Simulation summary

According to DD-r2SCANH with spin-orbit coupling, stephanite (Ag5SbS4) has a DD-r²SCANH E_g(min. direct) − E_g(fundamental) of 0.01 eV.
According to DD-r2SCANH with spin-orbit coupling, TlPd3O4 (Fm-3m) has a DD-r²SCANH E_g(min. direct) − E_g(fundamental) of 0.00 eV.
According to DD-r2SCANH with spin-orbit coupling, Sc2GeO5 (C2/c) has a DD-r²SCANH E_g(min. direct) − E_g(fundamental) of 0.00 eV.
At the DD-r2SCANH with spin-orbit coupling level, CaMg2Bi2 (P-3m1) shows a DD-r²SCANH E_g(min. direct) − E_g(fundamental) of 0.03 eV.